Computed values

| Formula | System | Theory | Remark | Adsorption energy (negative if bound) [eV] |
|---|---|---|---|---|
| adsorbed SiH4 on Ge(111):Cl with every surface Ge site bearing one Cl | coverage 0.80 per nm², intact | ωB97M-V//r²SCAN+rVV10 | not checked against measurements | -0.15 |
| C2H4 adsorbed on bare RuAl(110) | coverage 1.00 per nm², intact | RPBE | the same calculation in r2SCAN+rVV10 missed its lab check | -0.69 |